First-principles data

CaLa2Y in R-3m, no. 166 by r2SCAN → magnitude of CQ(La) 10.9 MHz, highest nuclear quadrupole resonance frequency of lanthanum 2.34 MHz, electric field gradient (EFG) Vzz at yttrium nuclei 2.36 ×10²¹ V/m², asymmetry parameter η of the Y EFG tensor 0.02
VMn2Al3 in P4mm by r²SCAN + spin-orbit coupling → MAE per unit volume -0.33 MJ/m³, E_MAE -0.058 meV per magnetic atom
Sc2Mg3Cu2 in Cmmm, neutral Sc vacancy, Sc-rich by r2SCAN (remark: ends as Mg on Sc's site beside a vacancy of Mg) → formation energy 1.33 eV
W6PCl17 in C2 by r²SCAN+U+rVV10 → rms displacement u_rms of Cl along [100] at T = 298 K 0.136 Å, rms displacement of Cl along the b axis at 298 K 0.144 Å, rms thermal displacement of Cl atoms parallel to c at 298 K 0.136 Å
La7OsBr12 in R-3, no. 148 by r²SCAN+rVV10 shifted to the HSE06 gap → direct-transition absorption onset at α = 10 × 10⁴ cm⁻¹ 0.89 eV
amorphous Co69Zr16B15 by r2SCAN (remark: a learned potential made the glass; the density missed its lab check) → mean coordination by solid-angle shells 12.055, mean bond length by solid-angle shells 2.545 Å
ZrIrAl5 in P4/mmm, no. 123, 193Ir Mössbauer spectrum by r2SCAN → QS(Ir) 1.19 mm/s, electric field gradient (EFG) Vzz at iridium nuclei 7.73 ×10²¹ V/m², asymmetry parameter η of the Ir EFG tensor 0.00
pilsenite (Bi4Te3) by r²SCAN+rVV10 → E_hull 0.0 meV per atom
jeremejevite Al6(BO3)5F3, holes in the valence band by HSE06 + spin-orbit coupling (remark: The holes are so heavy that they may hop rather than move in bands, which the calculation assumes) → maximum PF/τ at 600 K 13 ×10¹⁰ W/(m K² s), maximum PF/τ at 900 K 13 ×10¹⁰ W/(m K² s)
MgHf2O5 in Cmcm, no. 63, vacancy on the O sublattice, Wyckoff position 8f (0, 0.05, 0.11) by r²SCAN with HSE06 band edges (remark: further charges may be stable) → (-/2-) defect level below the bottom of the conduction band 0.50 eV
cubic C (110) on a BeSe (110) substrate by r²SCAN+rVV10 → work of separation (WoS) 1.09 J/m2, interfacial dipole energy 0.81 eV
Bi2Ti4O11 (100) deposited on SiO2 (100) [I-42d] by r²SCAN+rVV10 with HSE06 band edges → VBO (Bi2Ti4O11 − SiO2) 3.09 eV, CBO (Bi2Ti4O11 − SiO2) -1.20 eV
KBePO4 in Pna21, at 300 K by r2SCAN → percentage contribution of four-phonon processes to the scattering of heat-carrying phonons 16, Wigner coherence term as a percentage of total κL 26
CuS (0001) on a Bi2O2Se (101) substrate by r²SCAN+rVV10 → shortest film–substrate distance 2.01 Å, interfacial dipole energy 1.16 eV
V2AuAl in I4/mmm, no. 139 by r2SCAN → magnitude of CQ(Au) 346 MHz, highest nuclear quadrupole resonance frequency of gold 173 MHz
Nb6MnFe in I4/mmm, no. 139 by r²SCAN + spin-orbit coupling → MAE per unit volume -0.22 MJ/m³, E_MAE -0.089 meV per magnetic atom
Mn2Pt3Cu in Pmmm, no. 47 by r²SCAN + spin-orbit coupling → local orbital moment on Mn for spin quantisation along the c axis 0.028 μ_B, orbital magnetic moment of manganese with spins along the a axis 0.024 μ_B
Mg2MnPd6 in P42/mnm, no. 136 by r²SCAN + spin-orbit coupling → local orbital moment on Mn for spin quantisation along the c axis 0.016 μ_B, orbital magnetic moment of manganese with spins along the a axis 0.016 μ_B
FeMo2O8(O2) in P-1, no. 2 by r²SCAN+rVV10 → calculated direct-gap volume deformation potential aV 1.71 eV, normalized volume derivative of the magnetic moment, (V/M)(dM/dV) 0.10, bulk modulus under hydrostatic loading 21.9 GPa
Nb2Co3Rh3 in Pmmm, no. 47 by r²SCAN + spin-orbit coupling → local orbital moment on Nb for spin quantisation along the c axis -0.004 μ_B
ZrTa2Co9 in R-3m by r²SCAN + spin-orbit coupling → local orbital moment on Zr for spin quantisation along the c axis -0.027 μ_B, orbital magnetic moment of zirconium with spins along the a axis -0.041 μ_B
CuAg2Au in P4mm by r2SCAN → magnitude of CQ(Au) 60.5 MHz, highest nuclear quadrupole resonance frequency of gold 30.2 MHz
RbAuZrTe3 in P21/m, 197Au Mössbauer spectrum by r²SCAN+rVV10 → QS(Au) 0.56 mm/s, electric field gradient (EFG) Vzz at gold nuclei 5.03 ×10²¹ V/m², asymmetry parameter η of the Au EFG tensor 0.51
PdRuCl6 in C2/m, no. 12 by r²SCAN + spin-orbit coupling → MAE per unit volume 0.13 MJ/m³, E_MAE 0.15 meV per magnetic atom
Ba6IrPd2 in Pnnm, no. 58 by r2SCAN → magnitude of CQ(Pd) 13.2 MHz, highest nuclear quadrupole resonance frequency of palladium 3.79 MHz
Ni2Rh6Pt in C2/m by r²SCAN + spin-orbit coupling → MAE per unit volume 3.07 MJ/m³, E_MAE 1.2 meV per magnetic atom, magnetic anisotropy field HK 19 T, magnetic hardness parameter κ 4.71, theoretical (BH)_max 35 kJ/m³
SnSe (010) [Cmcm] deposited on Pb2ZrTiO6 (110) [perovskite (100)] by r²SCAN+rVV10 with HSE06 band edges → CBO (SnSe − Pb2ZrTiO6) -0.80 eV
Ca2LaNbO6 in R3, no. 146, Ti at the Nb position by r²SCAN with HSE06 band edges → acceptor ionization energy (0/-) 1.32 eV, (0/-) defect level below the bottom of the conduction band 4.01 eV
Ga2S3 (gallium sesquisulfide) in R-3m, no. 166 by HSE06 + spin-orbit coupling → σ/τ at zero doping and T = 600 K 0.0011 ×10¹⁸ per Ω m s, σ/τ at zero doping and T = 900 K 0.052 ×10¹⁸ per Ω m s
SrAu2In in P63/mmc, no. 194, 197Au Mössbauer spectrum by r2SCAN → QS(Au) 1.66 mm/s, electric field gradient (EFG) Vzz at gold nuclei 15.6 ×10²¹ V/m², asymmetry parameter η of the Au EFG tensor 0.00
La2Sc2Si2N in I4/mmm, no. 139 by r2SCAN → resistivity–mean free path product along the worst axis 194 ×10⁻¹⁶ Ω m²
SiO2 (100) [I-42d] on a ThSe2 (101) substrate by r²SCAN+rVV10 → work of separation (WoS) 0.92 J/m2, interfacial dipole energy -0.91 eV